{"compound": "La5Si3/InGaAs2(001) contact", "method": "r²SCAN", "interfacial energy [J m⁻²]": -1.82}
{"compound": "TiPt3/gallium arsenide (001) contact", "method": "r²SCAN", "interfacial energy [J m⁻²]": 0.56}
{"compound": "indium/4H-SiC(0001) contact", "method": "r²SCAN", "interfacial energy [J m⁻²]": 1.51}
{"compound": "zirconium tritelluride/3C-SiC(001) contact", "method": "r²SCAN", "interfacial energy [J m⁻²]": 1.41}
{"compound": "TaRh3/germanium(111) contact", "method": "r²SCAN", "interfacial energy [J m⁻²]": 0.89}
{"compound": "NbPt2 on ZnSe(001)", "method": "r²SCAN", "interfacial energy [J m⁻²]": 1.54}
{"compound": "YZn/germanium(110) contact", "method": "r²SCAN", "interfacial energy [J m⁻²]": -0.97}
{"compound": "ditungsten boride/germanium(111) contact", "method": "r²SCAN", "interfacial energy [J m⁻²]": 2.06}